First-principles data

1. TiOCl, sheet: GGA-PBEsol mean distance to the nearest neighbour 2.125 Å, height between the outermost atoms 4.918 Å, lattice constant a 3.214 Å, lattice constant b 3.977 Å, mean distance from the Ti site to its 4 nearest neighbours 2.025 Å
2. In3NAs2 (P3m1), on the lattice of In3NP2: r²SCAN mean distance to the nearest neighbour 2.357 Å, mean distance from the As site to its 4 nearest neighbours 2.523 Å
3. Li₂TaNbO₆ (R3), +1.5% [11-20]/[0001] shear strain: GGA-PBE mean distance to the nearest neighbour 1.935 Å, shortest distance from Ta to its first shell of neighbours 1.904 Å, longest distance from Ta to its first shell of neighbours 2.140 Å
4. SnSb2S2Te2, sheet, -1% biaxial strain in its plane: GGA-PBEsol mean distance to the nearest neighbour 2.849 Å, height between the outermost atoms 10.19 Å, shortest distance from Te to its first shell of neighbours 2.896 Å, longest distance from Te to its first shell of neighbours 2.944 Å
5. ordered InP₀.₇₅As₀.₂₅ (R3m), +1.12% [1-100]/[0001] shear strain: GGA-PBEsol mean distance to the nearest neighbour 2.555 Å, shortest distance from In to its first shell of neighbours 2.544 Å, longest distance from In to its first shell of neighbours 2.630 Å
6. Pb₃SiGe₄ (P3m1), uniaxial ε_[1-100] = +1.5%, ε⊥ = 0: GGA-PBEsol mean distance to the nearest neighbour 2.579 Å, shortest distance from Ge to its first shell of neighbours 2.451 Å, longest distance from Ge to its first shell of neighbours 2.706 Å
7. ReSSe, sheet: GGA-PBE mean distance to the nearest neighbour 2.450 Å, height between the outermost atoms 3.426 Å, lattice constant a 3.126 Å, mean distance from the Re site to its 6 nearest neighbours 2.492 Å
8. Sr2NbTiO6 (P4/mmm), -1.5% biaxial strain in the (001) plane, other dimensions held: GGA-PBEsol mean distance to the nearest neighbour 2.102 Å, shortest distance from Sr to its first shell of neighbours 2.693 Å, longest distance from Sr to its first shell of neighbours 2.868 Å
9. ScGaAl2O6 (Cm), on the lattice of GdGaAl2O6: GGA-PBEsol mean distance to the nearest neighbour 1.861 Å, mean distance from the Sc site to its 6 nearest neighbours 2.153 Å
10. AlBSb₂, sheet: GGA-PBEsol mean distance to the nearest neighbour 2.256 Å, height between the outermost atoms 0.000 Å, lattice constant a 3.989 Å, lattice constant b 7.186 Å, mean distance from the Sb site to its first shell of neighbours 2.201 Å
11. InTe, sheet, +1% in-plane uniaxial strain perpendicular to the shortest lattice vector: GGA-PBE mean distance to the nearest neighbour 2.856 Å, height between the outermost atoms 5.583 Å, shortest distance from In to its first shell of neighbours 2.826 Å, longest distance from In to its first shell of neighbours 2.894 Å, transverse strain in the plane -0.229 %
12. Rb₂Sn₂O₃ (R-3m), in the unit cell of K₂Sn₂O₃: GGA-PBE mean distance to the nearest neighbour 2.344 Å, mean distance from the Rb site to its 6 nearest neighbours 3.030 Å
13. ordered InP₀.₆Sb₀.₄ (Cm), (001) biaxial strain, ε∥ = +3.6%, ε⊥ = 0: GGA-PBEsol mean distance to the nearest neighbour 2.656 Å, shortest distance from P to its first shell of neighbours 2.582 Å, longest distance from P to its first shell of neighbours 2.672 Å
14. BaSnO₂ (P4mm), in the unit cell of PbSnO₂: rev-vdW-DF2 mean distance to the nearest neighbour 2.252 Å, mean distance from the Ba site to its 4 nearest neighbours 2.524 Å
15. CrTi₂HfN₄ (Pmmm), (001) biaxial strain, ε∥ = +2%, ε⊥ = 0: GGA-PBEsol mean distance to the nearest neighbour 2.114 Å, shortest distance from Ti to its first shell of neighbours 2.083 Å, longest distance from Ti to its first shell of neighbours 2.207 Å
16. VSiCSn, sheet: GGA-PBE (remark: not the ground state) mean distance to the nearest neighbour 2.107 Å, height between the outermost atoms 4.645 Å, lattice constant a 2.986 Å, lattice constant b 3.129 Å, mean distance from the V site to its 6 nearest neighbours 2.889 Å
17. RuW₇ (Im-3m), uniaxial ε_[111] = +1.6%, ε⊥ = 0: GGA-PBEsol mean distance to the nearest neighbour 2.723 Å, shortest distance from W to its first shell of neighbours 2.723 Å, longest distance from W to its first shell of neighbours 2.761 Å
18. NbMoS₃Se, sheet, biaxial in-plane strain ε = +1%: GGA-PBEsol mean distance to the nearest neighbour 2.437 Å, height between the outermost atoms 3.236 Å, shortest distance from Mo to its first shell of neighbours 2.404 Å, longest distance from Mo to its first shell of neighbours 2.545 Å
19. ScInGa2O6 (R3), on the lattice of ScInAl2O6: GGA-PBEsol mean distance to the nearest neighbour 1.924 Å, mean distance from the Ga site to its 6 nearest neighbours 1.959 Å
20. HfZrS4, sheet, +0.75% biaxial strain in its plane: GGA-PBEsol mean distance to the nearest neighbour 2.542 Å, height between the outermost atoms 2.867 Å, shortest distance from Zr to its first shell of neighbours 2.553 Å, longest distance from Zr to its first shell of neighbours 2.557 Å
21. Mn₃Co₃Al₂N₂ (Pmmm), in the unit cell of Mn₃Co₃Ga₂N₂: GGA-PBEsol mean distance to the nearest neighbour 1.996 Å, mean distance from the Al site to its 12 nearest neighbours 2.617 Å
22. CaBi₂SnO₆ (R-3), (0001) biaxial strain, ε∥ = +1.5%, ε⊥ = 0: GGA-PBE mean distance to the nearest neighbour 2.181 Å, shortest distance from O to its first shell of neighbours 2.114 Å, longest distance from O to its first shell of neighbours 2.551 Å
23. CdPTe₃ (R-3), +3.6% [1-100]/[11-20] shear strain: rev-vdW-DF2 mean distance to the nearest neighbour 2.538 Å, shortest distance from Te to its first shell of neighbours 2.477 Å, longest distance from Te to its first shell of neighbours 2.494 Å
24. WZrS₃Se, sheet: GGA-PBEsol mean distance to the nearest neighbour 2.457 Å, height between the outermost atoms 3.301 Å, lattice constant a 3.330 Å, lattice constant b 5.893 Å, mean distance from the Zr site to its 6 nearest neighbours 2.564 Å